Relaxed structures from a DFT study of S on Sb's site at the Sb core of the 30° Shockley partial in GaSb (F-43m)

They can include metastable forms and reference structures, such as a clean host or a free molecule. Learned potentials proposed many of the starting structures, and made any amorphous part.

The defect in the dipole's cell (Ga288SSb287), relaxed in r2SCAN:
576
Lattice="23.1983 -21.2788 1.0439 21.9976 21.2788 -0.9209 0 0 17.3492" pbc="T T T"
Sb 13.521 10.175 -0.39
Ga 16.043 11.05 -0.251
Ga 31.08 11.098 -0.318
Sb 18.595 6.629 -0.2
Sb 26.131 6.631 -0.167
Ga 21.107 7.508 -0.167
Ga 28.626 7.519 -0.225
Sb 21.086 10.166 -0.18
Sb 28.598 10.174 -0.23
Ga 23.594 11.05 -0.175
Sb 16.072 13.716 -0.22
Ga 26.106 14.602 -0.169
Ga 18.651 3.973 -0.13
Ga 26.2 3.976 -0.107
Sb 23.604 13.708 -0.137
Ga 18.594 14.594 -0.147
Sb 18.662 17.254 -0.055
Sb 26.145 17.256 -0.084
Ga 23.821 0.432 0.05
Ga 21.185 18.152 -0.029
Sb 13.842 -0.476 0.143
Ga 14.007 -3.122 0.29
Ga 29.066 -3.097 0.264
Sb 31.695 -7.509 0.435
Sb 34.228 -3.88 0.434
Ga 11.575 -6.667 0.46
Ga 34.212 -6.568 0.536
Sb 11.546 -4.026 0.496
Sb 9.083 -7.545 0.64
Ga 6.636 -3.105 0.792
Ga 36.774 -3.038 0.93
Sb 6.808 -0.451 0.99
Ga 4.332 0.447 1.004
Sb 44.598 -0.46 1.186
Ga 42.123 0.446 1.253
Sb 4.594 3.098 1.305
Sb 36.937 -0.392 1.412
Ga 7.167 3.911 1.381
Sb 7.204 6.596 1.476
Ga 37.318 4.06 1.622
Sb 37.356 6.7 1.658
Ga 9.726 7.485 1.692
Sb 34.833 3.221 1.826
Ga 32.362 7.58 1.796
Sb 32.34 10.22 1.82
Ga 12.258 11.09 1.752
Sb 10.193 -0.595 1.916
Sb 12.353 3.015 1.856
Sb 14.808 6.628 1.865
Sb 29.888 6.644 1.934
Sb 17.311 10.174 1.932
Ga 27.341 11.046 1.948
Ga 14.844 3.964 1.956
Ga 29.948 3.987 2.004
Sb 22.368 6.623 2.011
Ga 17.323 7.512 1.955
Ga 24.871 7.505 2.003
Sb 24.842 10.16 1.991
Ga 19.826 11.052 1.986
Sb 19.845 13.713 2.025
Sb 27.336 13.697 1.984
Ga 22.357 14.6 2.041
Sb 32.521 -0.436 2.13
Sb 19.928 3.089 2.061
Sb 27.462 3.091 2.064
Ga 22.432 3.967 2.074
Sb 22.413 17.258 2.134
Ga 24.922 18.16 2.109
Sb 25.127 -0.454 2.207
Sb 17.544 -0.447 2.245
Ga 20.045 0.436 2.218
Ga 27.62 0.436 2.166
Ga 12.559 0.376 2.314
Sb 20.269 -18.167 2.384
Ga 22.775 -17.27 2.35
Sb 22.841 -14.613 2.434
Ga 25.354 -13.731 2.445
Ga 22.832 -6.642 2.439
Sb 22.768 -3.986 2.365
Ga 17.731 -3.097 2.384
Ga 25.272 -3.108 2.372
Ga 17.851 -13.705 2.495
Sb 17.855 -11.055 2.518
Sb 25.376 -11.071 2.475
Ga 20.354 -10.175 2.473
Ga 27.893 -10.196 2.523
Sb 20.33 -7.522 2.452
Sb 27.882 -7.534 2.494
Ga 15.303 -6.644 2.526
Sb 15.25 -3.993 2.468
Sb 30.354 -3.982 2.476
Ga 32.864 -3.055 2.53
Ga 12.836 -10.164 2.638
Sb 12.804 -7.511 2.645
Ga 30.397 -6.643 2.576
Sb 32.945 -11.11 2.686
Sb 35.478 -7.507 2.739
Ga 10.306 -3.081 2.682
Ga 34.81 0.708 2.663
Ga 7.83 -6.693 2.835
Sb 7.858 -4.059 2.905
Ga 38.01 -6.657 2.981
Sb 38.067 -3.994 3.072
Ga 40.615 -3.128 3.165
Sb 3.1 -0.45 3.189
Ga 8.184 0.418 3.216
Ga 0.615 0.45 3.273
Sb 40.889 -0.473 3.404
Ga 38.422 0.396 3.511
Sb 8.42 3.063 3.592
Sb 38.541 3.088 3.734
Ga 36.108 7.583 3.837
Ga 10.984 3.883 3.93
Sb 10.997 6.573 3.9
Ga 33.628 4.177 3.985
Sb 33.59 6.785 3.977
Ga 13.513 7.5 4.006
Sb 13.519 10.179 3.951
Ga 31.094 11.061 4.02
Sb 18.595 6.627 4.14
Ga 28.632 7.521 4.109
Sb 28.598 10.171 4.106
Ga 16.04 11.06 4.089
Sb 16.062 13.728 4.122
Sb 16.145 3.082 4.16
Sb 31.209 3.095 4.156
Ga 18.655 3.969 4.214
Ga 26.199 3.969 4.227
Sb 26.138 6.625 4.167
Ga 21.105 7.506 4.173
Sb 21.085 10.164 4.157
Ga 23.591 11.048 4.163
Sb 23.602 13.707 4.201
Ga 18.586 14.598 4.197
Ga 26.105 14.595 4.169
Ga 31.277 0.412 4.308
Sb 23.706 3.085 4.252
Sb 18.644 17.258 4.296
Sb 26.15 17.253 4.254
Ga 21.165 18.154 4.314
Sb 28.807 -0.455 4.388
Sb 21.367 -0.45 4.375
Ga 16.279 0.433 4.421
Ga 23.859 0.432 4.361
Sb 24.014 -18.164 4.511
Ga 26.541 -17.272 4.522
Sb 19.009 -3.987 4.547
Ga 21.501 -3.103 4.521
Sb 13.786 -0.477 4.535
Ga 19.025 -17.272 4.569
Sb 19.088 -14.614 4.645
Sb 26.608 -14.613 4.615
Ga 21.59 -13.726 4.609
Sb 21.604 -11.068 4.638
Ga 24.112 -10.187 4.638
Sb 24.093 -7.529 4.616
Ga 26.604 -6.655 4.646
Ga 19.071 -6.641 4.618
Sb 26.546 -3.998 4.564
Ga 13.997 -3.12 4.647
Ga 29.052 -3.101 4.607
Ga 29.139 -13.751 4.674
Sb 29.166 -11.08 4.701
Ga 16.603 -10.175 4.695
Sb 16.577 -7.527 4.677
Sb 14.108 -11.057 4.773
Ga 31.688 -10.186 4.826
Sb 31.701 -7.507 4.769
Ga 11.548 -6.635 4.84
Sb 34.248 -3.881 4.767
Ga 34.221 -6.569 4.868
Sb 11.51 -3.976 4.858
Sb 9.076 -7.573 4.978
Ga 6.658 -3.145 5.109
Ga 36.817 -3.08 5.245
Ga 34.897 0.704 5.177
Sb 6.839 -0.48 5.305
Ga 4.371 0.457 5.369
Sb 44.531 -0.456 5.546
Ga 42.048 0.447 5.632
Sb 4.593 3.115 5.646
Sb 37.181 -0.461 5.695
Ga 7.135 3.999 5.723
Sb 7.19 6.656 5.825
Ga 37.344 4.07 5.914
Sb 37.362 6.709 5.984
Ga 9.727 7.499 6.028
Sb 34.874 3.203 6.076
Ga 12.258 11.098 6.091
Sb 12.314 3.02 6.189
Sb 14.796 6.614 6.204
Ga 32.354 7.577 6.182
Sb 32.341 10.212 6.183
Ga 14.838 3.945 6.291
Ga 29.937 3.985 6.303
Sb 22.374 6.624 6.347
Sb 29.879 6.641 6.274
Ga 17.315 7.503 6.292
Ga 24.875 7.503 6.335
Sb 17.306 10.166 6.267
Sb 24.841 10.157 6.327
Ga 19.823 11.044 6.323
Ga 27.339 11.035 6.288
Sb 27.327 13.685 6.326
Sb 32.744 -0.378 6.412
Sb 19.945 3.089 6.398
Sb 27.453 3.088 6.404
Ga 22.444 3.969 6.412
Sb 19.843 13.704 6.359
Ga 22.353 14.593 6.377
Ga 24.913 18.155 6.438
Sb 17.645 -0.458 6.548
Ga 20.121 0.438 6.533
Ga 27.567 0.432 6.545
Sb 22.407 17.252 6.464
Sb 25.087 -0.46 6.566
Sb 20.254 -18.165 6.726
Ga 22.764 -17.268 6.689
Sb 22.766 -3.99 6.704
Ga 17.757 -3.11 6.713
Ga 25.268 -3.112 6.711
Ga 12.559 0.409 6.748
Sb 22.836 -14.611 6.772
Ga 17.859 -13.704 6.825
Ga 25.349 -13.723 6.782
Sb 25.376 -11.064 6.811
Ga 20.356 -10.176 6.811
Sb 20.328 -7.523 6.791
Sb 27.892 -7.525 6.828
Ga 22.83 -6.645 6.778
Sb 15.279 -4.016 6.789
Sb 30.377 -3.959 6.807
Sb 17.857 -11.055 6.854
Ga 27.896 -10.19 6.859
Sb 12.84 -7.583 6.946
Ga 15.323 -6.666 6.855
Ga 30.41 -6.627 6.909
Ga 32.892 -3.015 6.851
Sb 32.946 -11.099 7.025
Ga 12.851 -10.219 6.958
Sb 35.474 -7.5 7.082
Ga 10.309 -3.254 7.132
Ga 7.822 -6.721 7.17
Ga 38.004 -6.65 7.333
Sb 7.819 -4.084 7.262
Sb 38.047 -3.985 7.44
Ga 40.59 -3.112 7.516
Sb 3.077 -0.453 7.505
Ga 7.922 0.473 7.545
Ga 0.613 0.457 7.582
Sb 10.282 -0.667 7.757
Sb 40.775 -0.448 7.797
Ga 38.285 0.488 7.945
Sb 8.39 3.087 7.907
Sb 38.512 3.15 8.084
Sb 10.985 6.576 8.238
Ga 36.112 7.565 8.18
Ga 10.977 3.888 8.278
Ga 33.642 4.011 8.299
Sb 33.626 6.668 8.306
Ga 13.508 7.497 8.343
Sb 13.516 10.177 8.287
Sb 28.593 10.157 8.445
Ga 16.041 11.051 8.425
Ga 31.077 11.067 8.359
Sb 16.166 3.083 8.492
Sb 31.174 3.121 8.484
Ga 18.667 3.979 8.546
Sb 18.603 6.634 8.475
Sb 26.128 6.624 8.508
Ga 21.112 7.509 8.509
Ga 28.624 7.506 8.451
Sb 21.085 10.166 8.496
Ga 23.591 11.046 8.501
Sb 16.07 13.716 8.456
Sb 23.594 13.704 8.54
Ga 18.592 14.594 8.529
Ga 26.094 14.589 8.508
Ga 31.4 0.477 8.554
Sb 23.707 3.083 8.594
Ga 26.2 3.971 8.568
Sb 26.121 17.245 8.591
Sb 18.656 17.254 8.621
Ga 21.177 18.153 8.649
Sb 21.345 -0.453 8.739
Sb 28.906 -0.447 8.687
Ga 16.456 0.443 8.719
Ga 23.831 0.429 8.722
Sb 24.008 -18.16 8.847
Sb 14.013 -0.487 8.805
Ga 19.023 -17.267 8.916
Ga 26.53 -17.262 8.859
Ga 21.588 -13.725 8.95
Sb 19.012 -3.993 8.89
Sb 26.555 -3.991 8.9
Ga 21.502 -3.106 8.862
Ga 29.065 -3.098 8.938
Sb 19.083 -14.609 8.986
Sb 26.603 -14.606 8.952
Ga 29.128 -13.73 9.029
Sb 21.607 -11.066 8.977
Sb 29.161 -11.065 9.048
Ga 16.599 -10.19 9.035
Ga 24.115 -10.185 8.979
Sb 16.574 -7.54 9.02
Sb 24.099 -7.526 8.954
Ga 26.612 -6.652 8.983
Ga 19.068 -6.647 8.961
Ga 14.039 -3.149 8.964
Sb 14.1 -11.067 9.126
Sb 31.695 -7.503 9.11
Sb 34.229 -3.877 9.109
Ga 31.686 -10.182 9.166
Ga 11.612 -6.824 9.162
Ga 34.213 -6.564 9.211
Sb 11.627 -4.213 9.171
Sb 9.081 -7.582 9.312
Ga 6.612 -3.132 9.449
Ga 36.775 -3.036 9.604
Sb 6.65 -0.459 9.65
Ga 4.216 0.477 9.732
Sb 44.588 -0.459 9.873
Ga 42.116 0.447 9.934
Sb 4.568 3.119 9.986
Sb 36.94 -0.39 10.085
Ga 7.125 3.981 10.069
Sb 7.183 6.643 10.167
Ga 37.319 4.06 10.299
Sb 37.356 6.7 10.337
Ga 9.72 7.492 10.372
Ga 12.257 11.092 10.429
Sb 12.357 3.038 10.509
Sb 34.833 3.222 10.502
Sb 14.81 6.629 10.536
Ga 32.361 7.57 10.474
Sb 32.343 10.209 10.501
Ga 14.863 3.968 10.621
Sb 29.887 6.638 10.611
Ga 17.326 7.513 10.628
Sb 17.311 10.174 10.608
Ga 27.342 11.041 10.622
Sb 10.366 -0.68 10.69
Sb 19.939 3.089 10.738
Sb 27.462 3.089 10.74
Ga 22.44 3.969 10.75
Ga 29.947 3.982 10.68
Sb 22.372 6.624 10.687
Ga 24.874 7.505 10.678
Sb 24.843 10.159 10.666
Ga 19.826 11.052 10.662
Sb 19.842 13.712 10.702
Sb 27.336 13.691 10.656
Ga 22.353 14.597 10.72
Sb 32.52 -0.435 10.805
Ga 27.619 0.434 10.843
Sb 22.404 17.255 10.81
Ga 24.91 18.156 10.785
Sb 17.618 -0.455 10.941
Sb 25.127 -0.456 10.886
Ga 12.738 0.427 10.918
Ga 20.099 0.439 10.906
Ga 22.77 -17.267 11.031
Sb 22.771 -3.988 11.043
Ga 25.274 -3.11 11.048
Sb 20.265 -18.165 11.063
Sb 22.838 -14.611 11.112
Ga 25.351 -13.728 11.126
Ga 20.356 -10.178 11.149
Sb 20.332 -7.524 11.129
Ga 22.834 -6.644 11.115
Sb 15.288 -4.018 11.132
Ga 17.763 -3.108 11.056
Ga 17.853 -13.708 11.171
Sb 17.856 -11.058 11.196
Sb 25.373 -11.069 11.154
Ga 27.891 -10.196 11.209
Sb 27.881 -7.534 11.174
Ga 15.323 -6.669 11.197
Sb 30.353 -3.98 11.152
Ga 32.862 -3.053 11.205
Ga 12.854 -10.221 11.328
Sb 12.843 -7.584 11.349
Ga 30.395 -6.642 11.253
Ga 10.348 -3.268 11.279
Ga 34.81 0.708 11.337
Sb 32.943 -11.104 11.364
Sb 35.477 -7.505 11.415
Ga 7.832 -6.71 11.498
Sb 7.848 -4.071 11.56
Ga 38.009 -6.657 11.657
Sb 38.065 -3.993 11.748
Ga 8.113 0.422 11.716
Ga 40.612 -3.128 11.843
Sb 3.063 -0.457 11.911
Ga 0.588 0.452 11.974
Sb 40.885 -0.473 12.085
Ga 38.419 0.396 12.189
Sb 8.433 3.045 12.215
Sb 38.54 3.088 12.412
Ga 36.112 7.573 12.526
Ga 10.993 3.866 12.606
Sb 10.994 6.56 12.57
Sb 13.516 10.171 12.626
Ga 33.628 4.176 12.662
Sb 33.591 6.784 12.656
Ga 13.511 7.489 12.68
Ga 31.095 11.069 12.696
Sb 16.149 3.082 12.831
Sb 31.209 3.095 12.833
Sb 18.596 6.627 12.813
Sb 26.141 6.629 12.844
Ga 21.107 7.508 12.848
Ga 28.634 7.524 12.786
Sb 21.087 10.165 12.832
Sb 28.601 10.177 12.782
Ga 16.037 11.055 12.765
Ga 23.595 11.051 12.839
Sb 16.06 13.723 12.798
Ga 26.112 14.598 12.842
Sb 23.71 3.087 12.93
Ga 18.659 3.971 12.887
Ga 26.201 3.972 12.904
Sb 23.608 13.708 12.875
Ga 18.584 14.594 12.874
Sb 26.159 17.254 12.918
Ga 23.868 0.434 13.048
Ga 31.277 0.412 12.985
Sb 18.642 17.254 12.973
Ga 21.162 18.151 12.994
Sb 28.806 -0.455 13.066
Sb 21.379 -0.45 13.073
Ga 16.312 0.437 13.081
Sb 24.009 -18.162 13.194
Ga 19.023 -17.271 13.249
Ga 26.536 -17.269 13.215
Sb 19.016 -3.99 13.233
Sb 26.545 -3.997 13.243
Ga 21.507 -3.103 13.201
Sb 13.825 -0.486 13.171
Sb 19.087 -14.613 13.324
Sb 26.604 -14.612 13.299
Ga 21.588 -13.725 13.288
Sb 21.603 -11.067 13.317
Ga 24.111 -10.186 13.318
Sb 24.092 -7.529 13.296
Ga 26.603 -6.654 13.326
Ga 19.076 -6.643 13.299
Ga 14.024 -3.133 13.284
Ga 29.051 -3.101 13.284
Ga 29.137 -13.755 13.384
Sb 29.165 -11.082 13.392
Ga 16.606 -10.177 13.375
Sb 16.582 -7.528 13.362
Sb 31.699 -7.507 13.446
Sb 34.246 -3.882 13.443
Sb 14.116 -11.07 13.475
Ga 31.686 -10.186 13.506
Ga 11.565 -6.66 13.504
Ga 34.219 -6.569 13.545
Sb 11.547 -4.001 13.501
Sb 9.082 -7.561 13.651
Ga 6.664 -3.131 13.764
Ga 36.815 -3.082 13.921
Sb 6.939 -0.483 13.942
Ga 34.896 0.702 13.852
Ga 4.441 0.44 14.039
Sb 44.516 -0.46 14.238
Ga 42.036 0.448 14.317
Sb 4.615 3.099 14.321
Sb 37.178 -0.463 14.372
Ga 7.184 3.91 14.421
Sb 7.21 6.593 14.508
Ga 37.344 4.066 14.594
Sb 37.365 6.704 14.67
Ga 9.731 7.484 14.705
Sb 34.874 3.201 14.752
Ga 12.256 11.092 14.766
Sb 12.282 2.954 14.859
Sb 14.781 6.583 14.876
Ga 32.355 7.586 14.858
Sb 17.301 10.153 14.941
Sb 32.341 10.223 14.86
Ga 14.812 3.903 14.963
Ga 29.938 3.99 14.979
Sb 22.379 6.631 15.022
Sb 29.881 6.646 14.95
Ga 17.303 7.485 14.964
Ga 24.882 7.516 15.011
Sb 24.855 10.174 15.002
Ga 19.819 11.037 14.997
Ga 27.356 11.067 14.962
Sb 19.844 13.699 15.034
Sb 27.361 13.725 14.998
Sb 32.744 -0.379 15.087
Sb 19.941 3.093 15.075
Sb 27.455 3.091 15.08
Ga 22.443 3.974 15.087
Ga 22.356 14.591 15.051
Sb 22.419 17.249 15.136
Ga 24.929 18.152 15.11
Sb 17.614 -0.452 15.24
Ga 20.099 0.442 15.218
Ga 27.571 0.435 15.224
S 10.297 -0.712 15.294
Sb 25.091 -0.457 15.251
Ga 12.446 0.299 15.331
Sb 20.253 -18.166 15.404
Ga 22.763 -17.268 15.372
Sb 22.765 -3.988 15.386
Ga 17.745 -3.105 15.387
Ga 25.267 -3.11 15.39
Sb 22.834 -14.611 15.451
Ga 17.858 -13.702 15.505
Ga 25.348 -13.724 15.465
Sb 17.856 -11.052 15.537
Sb 25.376 -11.065 15.49
Ga 20.355 -10.174 15.49
Ga 27.896 -10.189 15.543
Sb 20.327 -7.521 15.473
Sb 27.892 -7.525 15.508
Ga 15.317 -6.648 15.53
Ga 22.829 -6.643 15.457
Sb 15.263 -3.997 15.468
Sb 30.377 -3.96 15.483
Ga 32.892 -3.016 15.527
Ga 12.847 -10.194 15.645
Sb 12.83 -7.55 15.642
Ga 30.41 -6.627 15.585
Sb 32.946 -11.111 15.699
Ga 10.34 -3.046 15.698
Sb 35.472 -7.505 15.756
Ga 7.86 -6.648 15.843
Sb 7.864 -3.99 15.926
Ga 38.002 -6.653 16.008
Sb 38.046 -3.988 16.115
Ga 40.589 -3.116 16.193
Sb 3.114 -0.46 16.163
Ga 8.274 0.297 16.2
Ga 0.641 0.454 16.25
Sb 40.767 -0.452 16.477
Ga 38.279 0.485 16.623
Sb 8.5 2.975 16.587
Sb 38.512 3.145 16.762
Sb 11.002 6.572 16.911
Ga 36.109 7.576 16.858
Ga 11.022 3.886 16.972
Ga 33.642 4.014 16.973
Sb 33.626 6.672 16.98
Ga 13.516 7.497 17.017
Ga 31.404 0.479 17.229
Sb 16.143 3.081 17.17
Sb 31.176 3.123 17.158
Sb 23.706 3.087 17.269
Sb 21.33 -0.449 17.418
Sb 28.91 -0.446 17.363
Ga 16.317 0.433 17.37
Sb 24.023 -18.163 17.519
Ga 26.55 -17.275 17.535
Ga 21.489 -3.103 17.539
Ga 19.021 -17.267 17.592
Sb 26.613 -14.616 17.625
Ga 21.586 -13.724 17.626
Sb 24.1 -7.525 17.63
Ga 19.059 -6.639 17.638
Sb 18.994 -3.984 17.571
Sb 26.556 -3.989 17.575
Sb 19.083 -14.609 17.662
Ga 29.145 -13.758 17.701
Sb 21.607 -11.066 17.653
Sb 29.167 -11.085 17.719
Ga 16.593 -10.175 17.712
Ga 24.114 -10.184 17.654
Sb 16.562 -7.523 17.7
Ga 26.612 -6.648 17.658
Sb 14.094 -11.052 17.807
Ga 31.687 -10.189 17.839
